Simulation summary

Calculations on F$_{O}$–Ag$_{Zn}$ in ZnO (charge +1, spin 1/2, about Cs symmetry, nucleus: Zn with 4 O at 1.96 to 1.98 Å, 3.53 Å from the atom with the most spin) with PBEsol on HSE06 geometries yield a ⁶⁷Zn electric quadrupole coupling e²qQ/h of 2.97 MHz and a Voronoi atomic spin population ρ of 0.010 electrons. Calculations on Zn$_{Ga}$–Mg$_{Ga}$ in β-Ga$_2$O$_3$ (space group C2/m) (charge 0, spin 1, on the Ga site with 4 O at a mean 1.84 Å and the Ga site with 6 O at a mean 2.00 Å, about C1 symmetry, nucleus: Zn with 4 O at 1.86 to 2.01 Å, part of the defect, 1.98 Å from the atom with the most spin) with hybrid DFT (HSE06) (remark: the ground state is unsure) yield a ⁶⁷Zn electric quadrupole coupling e²qQ/h of -30.2 MHz, a quadrupole asymmetry parameter of 0.25, a Voronoi atomic spin population ρ of 0.007 electrons, a net s-electron spin within the atom's projector augmented-wave sphere of -0.007 electrons, a p contribution to the site's PAW-sphere spin magnetisation of -0.011 electrons and an integrated d spin density inside the atomic PAW sphere of 0.024 electrons. Calculations on Zn$_{Al}$–Si$_{Al}$ in α-Al$_2$O$_3$ (space group R$\bar{3}$c) (charge -1, spin 1/2, about C1 symmetry, nucleus: Zn with 6 O at 1.92 to 2.20 Å, part of the defect, 3.48 Å from the atom with the most spin) with hybrid DFT (HSE06) (remark: this charge is never the stable one) yield a ⁶⁷Zn electric quadrupole coupling e²qQ/h of 17.4 MHz, a quadrupole asymmetry parameter of 0.14, a Voronoi atomic spin population ρ of 0.003 electrons, a net s-electron spin within the atom's projector augmented-wave sphere of 0.002 electrons and a p contribution to the site's PAW-sphere spin magnetisation of 0.001 electrons. Calculations on N on O's site next to Zn on Sn's site in rutile SnO2 (space group P42/mnm) (charge +2, spin 1/2, about C1 symmetry, nucleus: Zn with 3 O at 1.86 to 1.91 Å and 1 N at 2.17 Å, part of the defect, 2.17 Å from the atom with the most spin) with PBEsol on HSE06 geometries yield a ⁶⁷Zn electric quadrupole coupling e²qQ/h of 38.0 MHz and a Voronoi atomic spin population ρ of 0.041 electrons. With PBEsol on HSE06 geometries, we obtain for N on O's site next to N on O's site in InGaZnO4 (space group P2/m) (Ga and Zn ordered in rows, charge +2, spin 1, on the O site with 2 Ga and 2 Zn at a mean 1.99 Å and the O site with 3 In and 1 Zn at a mean 2.12 Å, about C1 symmetry, nucleus: Zn with 3 O at 1.89 to 2.02 Å and 2 N at 2.01 to 2.19 Å, 2.01 Å from the atom with the most spin) (remark: the ground state is unsure) a ⁶⁷Zn electric quadrupole coupling e²qQ/h of -28.5 MHz and a Voronoi atomic spin population ρ of 0.054 electrons.